Calculated properties

* BiCaO₅P in P2₁/c: r2SCAN+rVV10 average potential for lithium uptake down to 1.5 V 2.31 V, Li storage capacity down to 1.5 V 223 mAh/g, volumetric change when discharged against lithium to a 1.5 V cut-off 19 %, capacity fraction attributable to Bi if fully reduced 100 %
* AlFeSi in Fdd2: DFT-r2SCAN formation energy -0.16 eV per atom
* MnFe6 in P-6m2, (11-21) surface: DFT-r2SCAN surface energy σ 2.07 J m⁻²
* AlC₂Mn₃ in P6₃/mmc: DFT-r2SCAN mean atomic volume 10.5 Å3/atom
* YMnO3 in P63cm: DFT-r2SCAN energy gain ΔE of the lowest spin order identified, collinear or noncollinear, vs. the candidate's own order 5.5 meV per magnetic atom, non-collinear energy gain ΔE at fixed cell and atomic positions 5.5 meV per magnetic atom, spin-spin angle θ_ij of the nearest noncollinear pair 120 degrees, energy lowering from the most stable collinear to a non-collinear spin structure 5.5 meV per magnetic atom, energy lowering from the most stable planar or collinear to a non-coplanar spin structure 0.0 meV per magnetic atom, stabilization energy of the lowest collinear or noncollinear state relative to the ferromagnet 45 meV per magnetic atom
* Li3ScNi2 in Pm: DFT-r2SCAN magnetic moment 0.00 μB per atom
* Ag₂O₄SnSr in Pbcm: DFT-r2SCAN crystal density 6.11 g/cm^3, energy relative to the most stable decomposition products 48 meV atom⁻¹, cohesive energy per atom 4.33 eV per atom
* O₆RuV₂ in Pbcn: r2SCAN+U formation energy -2.03 eV per atom